DFT results

formula	system	functional	result
Sn_Ru in RuAl(110) (Al/Ru-terminated, site depth 2.1 Å)	-	rev-vdW-DF2	Sn height above the topmost atoms of the clean surface -1.99 Å; distance of Sn from the ideal lattice position 0.12 Å; nearest-neighbor Sn–Ru distance 2.72 Å; nearest-neighbor Sn–Al distance 2.74 Å; Sn Bader charge -0.19 e; maximum relaxation distance of any host atom 0.44 Å
Sn in place of one Si atom 5.0 Å below the Ni/Si-terminated NiSi(010) surface	axes b < a < c	rev-vdW-DF2	Sn height above the topmost atoms of the clean surface -4.89 Å; distance of Sn from the ideal lattice position 0.13 Å; nearest-neighbor Sn–Ni distance 2.46 Å; nearest-neighbor Sn–Si distance 2.80 Å; Sn Bader charge 0.55 e; maximum relaxation distance of any host atom 0.28 Å